Computed values

We ran r2SCAN+rVV10 on an inhibitor layer of aniline (bound by aniline + NH2* → C6H6N* + NH3) on aminated (001) surface of monoclinic HfO2 with bridging NH2 and OH densities of 3.8 and 3.8 nm⁻², respectively (1.06 nm² periodic slab, molecular surface concentration 0.9 nm⁻²) (remark: the slab has a lower form) and found that its average N-Hf bond length to the surface is 2.28 Å, its mean q_B of the largest adsorbed fragment of each molecule is -0.64 e and its Δμ per cell vs. the uninhibited surface (positive for positive end outward) is -0.25 e Å.